First-principles data

When MgAs2P2 (P21/c) is calculated with WC, the onset of strong absorption (10 per μm) is 1.694 eV, the reflectance at 589 nm is 38.84 %, the refractive index at 589 nm is 4.132, the extinction coefficient at 589 nm is 0.828, the refractive index at 193 nm is 1.464 and the extinction coefficient at 193 nm is 2.646.